Simulation summary

Q: What does transition-state theory on optB88-vdW//r²SCAN+rVV10 give for the reaction [C2H3O2]* + Ru(C6H6)(chd) → [C2H3O2]Ru(C6H6)* + chd (Ru(C6H6)(chd) = (benzene)(1,3-cyclohexadiene)ruthenium) at a full inhibitor layer of acetic acid (bound by AcOH + NH2* → C2H3O2* + NH3; 4.3 per nm²), less one molecule per cell, on amorphous Si3N4 surface with 4.3 NH2 nm⁻² and 4.3 NH nm⁻² (1.16 nm² surface unit cell, gas-phase pressure of 10 Pa) (remark: not checked against measurements; from a constrained structure, not a true saddle; its edge-sharing tetrahedra may be unusually reactive; one patch of a glass that a learned potential made; the slab has a lower form; the true top may be higher; with estimated vibrations)?
A: The log10 of the rate constant of the reaction from the adsorbed state in s⁻¹ (250 °C) is -13.0.

Q: What does transition-state theory on optB88-vdW//r²SCAN+rVV10 give for the reaction Ru(tmm)(CO)3 → Ru(tmm)(CO)2* + CO (Ru(tmm)(CO)3 = tricarbonyl(trimethylenemethane)ruthenium) at a full inhibitor layer of trimethoxy(phenyl)silane (bound by SiPh(OMe)3 + H* → SiC8H11O2* + CH4O; 2.1 per nm²), less one molecule per cell, on amorphous SiO2 with 4.1 OH per 100 Å² of surface (1.45 nm² surface unit cell, gas-phase pressure of 10 Pa) (remark: not checked against measurements; an unconfirmed saddle; one patch of a glass that a learned potential made; the reference layer relaxed to a lower form; the slab has a lower form; with estimated vibrations)?
A: The log10 of the rate constant of the reaction from the adsorbed state in s⁻¹ (250 °C) is -4.0.